Computed values

formula & case & theory & remark & work function Φ [eV] & work function change relative to the unmodified surface [eV] \\
\hline
Rh(111) surface carrying 8.0 adsorbed sulfur atoms per nm², with no termination before adsorption & cell area 0.75 nm² & RPBE//r2SCAN+rVV10 & r2SCAN+rVV10 missed its lab check on level shifts; r2SCAN+rVV10's magnetism here may be an artefact & 4.75 & -0.24 \\